Simulation summary

PbZnSe2 (P4/mmm)
functional: PET-OMat-S (machine-learned potential)
elastic stiffness c44: 17.26 GPa
Poisson's ratio (Voigt–Reuss–Hill average): 0.285
polycrystalline longitudinal sound velocity: 3.427 km s⁻¹
transverse acoustic velocity v$_T$ in polycrystalline form: 1.878 km s⁻¹
elastic Debye temperature θ$_D$: 212.1 K

Mn$_7$Fe$_2$ (No. 189)
functional: PET-OMat-S (machine-learned potential)
elastic stiffness c44: 88.03 GPa
Poisson's ratio (Voigt–Reuss–Hill average): 0.251
polycrystalline longitudinal sound velocity: 5.924 km s⁻¹
transverse acoustic velocity v$_T$ in polycrystalline form: 3.416 km s⁻¹
elastic Debye temperature θ$_D$: 511.1 K

Ta$_4$V$_2$C$_3$N$_3$ (No. 156), in the unit cell of V$_2$W$_4$C$_3$N$_3$
functional: PET-OMat-S (machine-learned potential)
elastic stiffness c44: 174.2 GPa
Poisson's ratio (Voigt–Reuss–Hill average): 0.270
polycrystalline longitudinal sound velocity: 7.239 km s⁻¹
transverse acoustic velocity v$_T$ in polycrystalline form: 4.066 km s⁻¹
elastic Debye temperature θ$_D$: 624.7 K

MgZr3N4 (I4/mmm)
functional: MACE-MPA-0 (machine-learned potential)
elastic stiffness c44: 129.0 GPa
Poisson's ratio (Voigt–Reuss–Hill average): 0.235
polycrystalline longitudinal sound velocity: 7.891 km s⁻¹
transverse acoustic velocity v$_T$ in polycrystalline form: 4.642 km s⁻¹
elastic Debye temperature θ$_D$: 672.7 K

Al$_2$Hf$_6$O (No. 164)
functional: MACE-MPA-0 (machine-learned potential)
elastic stiffness c44: 70.44 GPa
Poisson's ratio (Voigt–Reuss–Hill average): 0.294
polycrystalline longitudinal sound velocity: 4.369 km s⁻¹
transverse acoustic velocity v$_T$ in polycrystalline form: 2.358 km s⁻¹
elastic Debye temperature θ$_D$: 297.3 K

Cu$_3$Ca$_2$As (No. 166)
functional: PET-OMat-S (machine-learned potential)
elastic stiffness c44: 27.19 GPa
Poisson's ratio (Voigt–Reuss–Hill average): 0.301
polycrystalline longitudinal sound velocity: 4.288 km s⁻¹
transverse acoustic velocity v$_T$ in polycrystalline form: 2.286 km s⁻¹
elastic Debye temperature θ$_D$: 289.7 K

Ca$_2$Zn$_2$GeSn (No. 187)
functional: PET-OMat-S (machine-learned potential)
elastic stiffness c44: 34.06 GPa
Poisson's ratio (Voigt–Reuss–Hill average): 0.188
polycrystalline longitudinal sound velocity: 4.396 km s⁻¹
transverse acoustic velocity v$_T$ in polycrystalline form: 2.726 km s⁻¹
elastic Debye temperature θ$_D$: 313.0 K

CdAgCsSe$_2$ (No. 119)
functional: SevenNet-0 (machine-learned potential)
elastic stiffness c44: 5.63 GPa
Poisson's ratio (Voigt–Reuss–Hill average): 0.298
polycrystalline longitudinal sound velocity: 2.058 km s⁻¹
transverse acoustic velocity v$_T$ in polycrystalline form: 1.103 km s⁻¹
elastic Debye temperature θ$_D$: 116.9 K

rhombohedral BiAlO3 (R3c)
functional: MACE-MPA-0 (machine-learned potential)
elastic stiffness c44: 43.90 GPa
Poisson's ratio (Voigt–Reuss–Hill average): 0.291
polycrystalline longitudinal sound velocity: 4.899 km s⁻¹
transverse acoustic velocity v$_T$ in polycrystalline form: 2.657 km s⁻¹
elastic Debye temperature θ$_D$: 389.8 K

MgSc$_2$CSn (No. 123)
functional: MACE-MPA-0 (machine-learned potential)
elastic stiffness c44: 73.51 GPa
Poisson's ratio (Voigt–Reuss–Hill average): 0.193
polycrystalline longitudinal sound velocity: 6.297 km s⁻¹
transverse acoustic velocity v$_T$ in polycrystalline form: 3.883 km s⁻¹
elastic Debye temperature θ$_D$: 487.8 K

Co$_7$Ag$_2$Ru$_3$ (No. 156)
functional: PET-OMat-S (machine-learned potential)
elastic stiffness c44: 59.62 GPa
Poisson's ratio (Voigt–Reuss–Hill average): 0.287
polycrystalline longitudinal sound velocity: 5.229 km s⁻¹
transverse acoustic velocity v$_T$ in polycrystalline form: 2.856 km s⁻¹
elastic Debye temperature θ$_D$: 404.6 K

silicon diselenide (SiSe$_2$) (No. 164), in the unit cell of SiS$_2$
functional: optB88-vdW
elastic stiffness c44: 21.61 GPa
Poisson's ratio (Voigt–Reuss–Hill average): 0.300